First-principles data

In6RuMg12 (space group R-3); DFT (r2SCAN); interband ε2 (3 eV): 10; interband ε2 (5 eV): 2.2